Simulation summary

According to PET-OMat-S (machine-learned potential), Si substituting for Al in InAlO3 in R3c (1 in 8) has a substitution energy E_sub of 2.14 eV.
At the PBE level, hafnium-site tin (SnHf) in t-HfO2 (doped at 1 in 8, biaxially strained by +0.75% in the (001) plane) (remark: doubtful) shows a substitution energy E_sub of 6.06 eV.
At the r2SCAN+rVV10 level, germanium-site antimony (SbGe) in magnesium tin germanide (Mg4SnGe) in P4/mmm (sublattice concentration 1/4) (remark: doubtful: it includes the strain energy of another functional's geometry) shows a substitution energy E_sub of -0.03 eV.
According to PET-OMat-S (machine-learned potential), gallium-site tin (SnGa) in GaAlNP in R3m (sublattice concentration 1/7) has a substitution energy E_sub of 0.73 eV.